Computed values

According to ωB97M-V/C-PCM//B3LYP-D4 with no outer waters and a literature proton hydration energy, the aqueous half-reaction [CoF3(H2O)3] + e⁻ ⇌ [CoF3(H2O)2]⁻ + H2O (remark: the same calculation in ωB97M-V/SMD missed its lab check) has a standard redox potential (vs. SHE) of 1.58 V. According to ωB97M-V/C-PCM//B3LYP-D4 with no outer waters, the aqueous half-reaction [Sn(OH)4(H2O)2] + 2 H⁺ + 2 e⁻ ⇌ [Sn(OH)2(H2O)] + 3 H2O (remark: the same calculation in ωB97M-V/SMD missed its lab check) has a standard redox potential (vs. SHE) of 0.29 V. According to ωB97M-V/C-PCM//B3LYP-D4 with no outer waters and a literature proton hydration energy, the aqueous half-reaction [Ce(H2O)9]⁴⁺ + e⁻ ⇌ [Ce(H2O)8]³⁺ + H2O (remark: the same calculation in ωB97M-V/SMD missed its lab check) has a standard redox potential (vs. SHE) of 3.53 V. At the PBE0-D3(BJ)/SMD//B3LYP-D4 with no outer waters and a literature proton hydration energy level, the aqueous half-reaction [CoF(H2O)5]²⁺ + e⁻ ⇌ [CoF(H2O)5]⁺ (remark: the same calculation in ωB97M-V/SMD missed its lab check; the method's mean absolute error on like measurements is 0.38 V) shows a standard redox potential (vs. SHE) of 2.39 V. According to ωB97M-V/SMD//B3LYP-D4 with 12 explicit outer waters plus a DLPNO-CCSD(T) correction found without them, the half-cell reaction [SnCl(OH)4(H2O)]⁻ + 2 H⁺ + 2 e⁻ ⇌ [SnCl(OH)2]⁻ + 3 H2O (aqueous) (remark: the method's mean absolute error on like measurements is 0.09 V) has a standard redox potential (vs. SHE) of 0.07 V. At the ωB97M-V/SMD//B3LYP-D4 with 12 explicit outer waters level, the aqueous half-reaction [Sn(OH)2(H2O)4]²⁺ + 2 H⁺ + 2 e⁻ ⇌ [Sn(H2O)5]²⁺ + H2O (remark: the method's mean absolute error on like measurements is 0.19 V) shows a standard redox potential (vs. SHE) of 0.23 V. At the PBE0-D3(BJ)/SMD//B3LYP-D4 with 12 explicit outer waters level, the aqueous half-reaction [RuOF5]⁻ + 2 H⁺ + 2 e⁻ ⇌ [RuF5(H2O)]⁻ (remark: the method's mean absolute error on like measurements is 0.19 V; a closed shell was kept, though an open one is lower) shows a standard redox potential (vs. SHE) of 2.04 V. According to ωB97M-V/SMD//B3LYP-D4 with 12 explicit outer waters, the aqueous half-reaction [Co(NH3)(H2O)5]³⁺ + e⁻ ⇌ [Co(NH3)(H2O)5]²⁺ (remark: the method's mean absolute error on like measurements is 0.19 V) has a standard redox potential (vs. SHE) of 1.64 V.